According to r²SCAN, the Mg-doped Σ9 (221)[1-10] symmetric tilt grain boundary in fcc Ir (substituting for Ir, 1.13 solute atoms per nm²) has a min. Mg-Ir interatomic distance, d$_{min}$ of 2.69 angstrom, a Mg solute Bader net charge of 1.65 e and an increase in normal expansion over the pure, solute-free grain boundary of 0.00 angstrom.